Calculations on CuTmSi (10-12) (space group #194) with RPBE yield a barrier to splitting adsorbed NH3 in RPBE of 1.03 eV, a barrier to splitting gaseous NH3 in RPBE of 0.18 eV, an energy of NH3's fragments side by side in RPBE of -0.64 eV, a transition-state energy for splitting NH3 in RPBE of 0.18 eV and an adsorption energy of whole NH3 in RPBE of -0.84 eV.